Compound  Space group  Case  Method  Result
Ti₂ScN₃  C2/m, #12  spin-orbit: if heavy  phonons alone in r2SCAN, at 300 K  phonon-limited resistivity at 300 K 23.54 μΩ cm; mean free path of electrons at 300 K in r2SCAN, with any correction for spin-orbit coupling 4.5 nm
perovskite RhSrO₃  Pnma, #62  -  DFT (r2SCAN)  net magnetic moment 0.20 μB per atom